Calculated properties

Formula & Case & Functional & Remark & log10(k_f/s⁻¹) at 200 °C & log10(k_f/s⁻¹) at 300 °C & log10(k_f/s⁻¹) at 400 °C & log10 of the site-normalized backward rate constant in s⁻¹ at unit coverages, 300 °C & Reactive sticking coefficient at 300 °C (log10) \\
\hline
reaction tmeda* → CH3N(CH3)CH2CHN(CH3)CH3* + H* on Al/Co-terminated CoAl(110) & tmeda: tetramethylethylenediamine & harmonic transition-state theory on r²SCAN+rVV10//rev-vdW-DF2 & the same calculation in rev-vdW-DF2 missed its lab check on barriers; the barrier may be too low, as DFT didn't follow the whole path; the slab's lower magnetic state isn't used & 11.0 & 11.4 & 11.7 & 3.3 & 0.0 \\